First-principles data

Compound; Space group; Theory; Remark; Result
caesium orthovanadate; Imm2, orthorhombic; HISS; doubtful; hole mass (harmonic mean over directions) 3.596 m_e
Mg3NCl2I; Pm, monoclinic; r²SCAN; doubtful; hole mass (harmonic mean over directions) 0.757 m_e
In3Ga3Sb2As2P2; Cm, monoclinic; HSE; -; "hole mass (harmonic mean over directions) 0.132 m_e; energy of mixing from In3Ga3Sb2P4 and In3Ga3Sb2As4 in the Cm structure -2.490 meV/atom"
YAl2B2N5; Imm2, orthorhombic; SCAN; -; hole mass (harmonic mean over directions) 1.525 m_e
RbCdAsBr3Cl3; P1, triclinic; HSE; doubtful; hole mass (harmonic mean over directions) 5.177 m_e
Al2B3P4As; R3m; r²SCAN; -; hole mass (harmonic mean over directions) 0.394 m_e
Sn2Ge2STe3; R3m, rhombohedral; GGA-PBEsol; doubtful: the gap is so narrow that the bands may be inverted; hole mass (harmonic mean over directions) 0.120 m_e
Zn5Hg3S8; P3m1; EV93; -; hole mass (harmonic mean over directions) 0.592 m_e
LaLiSTe; R-3m; TASK; -; hole mass (harmonic mean over directions) 0.807 m_e
Al4PAsSb2; Cm; HSE; -; hole mass (harmonic mean over directions) 0.232 m_e
SrZrO2S; P4mm, tetragonal; TASK; -; hole mass (harmonic mean over directions) 1.108 m_e
Sc2OS2; Cmc21; r²SCAN+D3(BJ); -; hole mass (harmonic mean over directions) 0.999 m_e